Computed values

When the (11-20) surface of InAl3N4 [P3m1] (4.8 Å film) is calculated with PET-OMat-S (machine-learned potential), the surface formation energy is 1.8 J m⁻².

We ran WC on the (10-10) surface of wurtzite MgS [P63mc] (13.9 Å film) (remark: doubtful: it includes the strain energy of another functional's geometry) and found that its surface formation energy is 0.7 J m⁻².

We ran DFT-PBEsol on the (010) surface of Ta2O5 [Cmmm] (6.5 Å film) and found that its surface formation energy is 0.8 J m⁻².

We ran PET-OMAD-S (machine-learned potential) on the (110) surface of Nb2SiC [P4/mmm] (7.3 Å film) and found that its surface formation energy is 0.6 J m⁻².

We ran DFT-r2SCAN on a (11-20) slab of FeNi [P-6m2, hexagonal] (d_slab = 4.9 Å) (remark: doubtful: it includes the strain energy of another functional's geometry) and found that its surface formation energy is 2.2 J m⁻².

We ran r2SCAN+D4 on a (11-20) slab of HgCdSe2 [P3m1, trigonal] (d_slab = 4.4 Å) (remark: doubtful: it includes the strain energy of another functional's geometry) and found that its surface formation energy is 0.3 J m⁻².

When a (110) slab of GeSiO4 [I4_1md, tetragonal] (d_slab = 8.6 Å) is calculated with MACE-MPA-0+D3(BJ) (machine-learned potential), the surface formation energy is 1.4 J m⁻².

When the (010) surface of TiO2 [Pnma] (9.4 Å film) is calculated with LAK (remark: doubtful: it includes the strain energy of another functional's geometry), the surface formation energy is 0.7 J m⁻². When TiO2 (rutile, P42/mnm) is measured, the mean surface energy is 2.2 J/m² (calorimetry).

We ran DFT-PBEsol on a (100) slab of IrNbSi [Pnma, orthorhombic] (d_slab = 6.4 Å) and found that its surface formation energy is 3.3 J m⁻².

When a (11-20) slab of MoTiC [P3m1, trigonal] (d_slab = 7.5 Å) is calculated with RPBE (remark: doubtful: it includes the strain energy of another functional's geometry), the surface formation energy is 2.9 J m⁻².

When a (11-20) slab of Ni3Ir [R-3m, rhombohedral] (d_slab = 7.8 Å) is calculated with PET-OMat-S (machine-learned potential), the surface formation energy is 2.4 J m⁻².

We ran rigid-ion Morse (force field) on the (100) surface of theta-Al2O3 [C2/m] (17.2 Å film) and found that its surface formation energy is 1.7 J m⁻². In experiments on Al2O3 (phase not stated), the mean surface energy is 0.905 J/m² (polycrystal).

When a (11-20) slab of GaAl2P2As [P3m1, trigonal] (d_slab = 5.9 Å) is calculated with DFT (LDA), the surface formation energy is 1.0 J m⁻².

We ran rigid-ion Morse (force field) on a (100) slab of zinc metasilicate [C2/m, monoclinic] (d_slab = 5.9 Å) (remark: doubtful: the reference from which the result counts may be unsound) and found that its surface formation energy is 0.6 J m⁻².

When a (110) slab of gallium(III) phosphide (d_slab = 7.7 Å) is calculated with PET-MAD-S 1.6 (machine-learned potential), the surface formation energy is 0.9 J m⁻². As measured, it has a surface energy of 1.9 J/m² (zinc-blende, (110) face).

We ran MACE-MPA-0 (machine-learned potential) on a (010) slab of Ga2InN3 [Imm2, orthorhombic] (d_slab = 20.0 Å) and found that its surface formation energy is 1.5 J m⁻².